{"formula": "Li2Cd3SnP4", "sg": "I-42m", "xc": "r²SCAN+rVV10", "density [g/cm^3]": 4.63, "energy above the lowest-energy combination of other phases [meV per atom]": 60, "E_coh [eV atom⁻¹]": 2.83}
{"formula": "Al4MnNiO9", "sg": "Cc, no. 9", "xc": "r²SCAN+U", "density [g/cm^3]": 4.59, "energy above the lowest-energy combination of other phases [meV per atom]": 38}
{"formula": "SbB4As3O16", "sg": "P-4, no. 81", "xc": "DFT-r2SCAN", "density [g/cm^3]": 3.77, "energy above the lowest-energy combination of other phases [meV per atom]": 51, "E_coh [eV atom⁻¹]": 5.19}
{"formula": "Nb5Te4", "sg": "I4/m, no. 87", "case": "ISPIN = 1", "xc": "DFT-r2SCAN", "density [g/cm^3]": 8.10, "E_coh [eV atom⁻¹]": 5.03, "electronic DOS g(EF) [per eV per atom]": 0.574}
{"formula": "AlFe2B4", "sg": "Immm, no. 71", "xc": "DFT-r2SCAN", "density [g/cm^3]": 5.30, "energy above the lowest-energy combination of other phases [meV per atom]": 112, "E_coh [eV atom⁻¹]": 5.48, "electronic DOS g(EF) [per eV per atom]": 0.18}
{"formula": "Ni9La15O32", "sg": "P1, no. 1", "xc": "r²SCAN+U", "density [g/cm^3]": 6.86, "energy above the lowest-energy combination of other phases [meV per atom]": 35}
{"formula": "V5Si14", "sg": "C2, no. 5", "xc": "DFT-r2SCAN", "density [g/cm^3]": 4.08, "E_coh [eV atom⁻¹]": 4.86, "electronic DOS g(EF) [per eV per atom]": 0.406}
{"formula": "SnAl5As3Te", "sg": "Cm, no. 8", "xc": "DFT-r2SCAN", "density [g/cm^3]": 3.92, "energy above the lowest-energy combination of other phases [meV per atom]": 81, "E_coh [eV atom⁻¹]": 3.60}